| compound | space group | case | method | remark | result |
|---|---|---|---|---|---|
| a-Si$_3$N$_4$ slab terminated by NH$_2$ (4.3 nm⁻²) and NH (4.3 nm⁻²) | - | reaction N-H* + Ru(tmm)(CO)3 → N-Ru(CO)3(tmm·H)* (Ru(tmm)(CO)3 = tricarbonyl(trimethylenemethane)ruthenium) at a full inhibitor layer of trichloro(propyl)silane (bound by Si(nPr)Cl3 + H* → SiC3H7Cl2* + HCl; 2.6 per nm²), less one molecule per cell,, A = 1.16 nm² per cell | optB88-vdW//r2SCAN+rVV10 | not checked against measurements; from a constrained structure, not a true saddle; its edge-sharing tetrahedra may be unusually reactive; one patch of a glass that a learned potential made; the slab has a lower form; the true top may be higher | apparent barrier (transition state vs. separated reactants) 0.91 eV; activation barrier relative to the adsorbed state 1.57 eV; inhibitor-induced shift in transition-state energy (inhibited minus uninhibited surface, each at its best site) 0.78 eV |
| a-Ga$_2$O$_3$ | - | Ga atom (neighbours O at 1.83, 1.84, 1.86 and 1.86 Å; nearest metal Ga at 2.93 Å; 4.06 Å from the defect) at an O vacancy (charge +1; the missing O was bonded to 3 Ga; nearest metals Ga at 1.9 Å, Ga at 2.4 Å, Ga at 3.0 Å, Ga at 3.2 Å and Ga at 3.7 Å) | HSE06 on r2SCAN geometries | not checked against measurements; a learned potential made the glass; this method's Ga and In couplings were 30 to 70% too small in two measured radicals; the isotropic part lacks core polarization; this form is never the stable one in HSE06 | Fermi contact term of the ⁶⁹Ga nucleus 44.8 MHz; ⁶⁹Ga hyperfine tensor eigenvalue closest to zero 42.0 MHz; principal ⁶⁹Ga HFCC (middle in magnitude) 42.9 MHz; ⁶⁹Ga hyperfine coupling A$_{zz}$ (largest-magnitude principal value) 49.5 MHz |
| zinc indium gallium oxide ZnInGaO$_4$ | No. 160 | point defect Fe$_{Ga}$, ordered structural model, 1×10²⁰ neutral defects per cm³, each with 5 unpaired electrons, at 300 K within the RTA | r2SCAN + T-matrix and Boltzmann transport | this method missed its lab check; leaves out scattering by the defect's spin or reorientation; the real, disordered material conducts heat much less well | ν at 50% cumulative κ$_L$ 1.8 THz; cutoff phonon mean free path for 50% accumulation of κ$_{lat}$ 170 nm |
| electron-impact ion-pair formation of Ni⁺ and F⁻ from gas-phase NiF | - | - | r2SCAN-D4//ωB97X-D3(BJ) | not checked against measurements; an electronic state is unsure | thermochemical threshold E$_{th}$(0 K) 9.38 eV |
| reaction iPr-amd* → CH3CH(CH3)NC(CH2)NCH(CH3)CH3* + H* on Si-terminated CoSi2(111) | - | iPr-amd: N,N'-diisopropylacetamidinate | RPBE//rev-vdW-DF2 | - | transition-state energy relative to the adsorbed reactant 0.88 eV |
| Ca-substituted polar orthorhombic HfO$_2$ with Ca on 3.12% of cation sites and 1.56% of the O sites vacant to compensate it | - | Hf$_{31}$CaO$_{63}$ SQS supercell, one configuration, matched to the polar phase's (001) plane at -3% biaxial strain, own lowest-energy orientation | r2SCAN meta-GGA | not checked against measurements | energy relative to the polar o-phase (Pca2_1) film -62.0 meV per formula unit |
| perovskite SrTiO$_3$:Ba (3 Ba_Sr per 4 f.u.) | - | lowest arrangement found, (111) film at -2% biaxial strain, space group Pm | r2SCAN+rVV10 | not checked against measurements; for one orientation of the dopants | ⟨Ba–X⟩ bond length 2.789 Å; shortest Ba–ligand distance 2.745 Å; effective coordination number of Ba 11.9; maximum atomic displacement of Ba relative to its ideal position 0.07 Å; ⟨Sr–X⟩ bond length 2.752 Å; shortest Sr–ligand distance 2.704 Å |
| gaseous IrHCl⁻ | - | triplet, anion of: chlorohydridoiridium | ωB97X-D3(BJ) | - | vibrational wavenumber in the harmonic approximation (mode 1 out of 4, lowest first) 291 cm^-1; vibrational wavenumber in the harmonic approximation (mode 2 out of 4, lowest first) 408 cm^-1; vibrational wavenumber in the harmonic approximation (mode 3 out of 4, lowest first) 410 cm^-1; vibrational wavenumber in the harmonic approximation (mode 4 out of 4, lowest first) 1974 cm^-1 |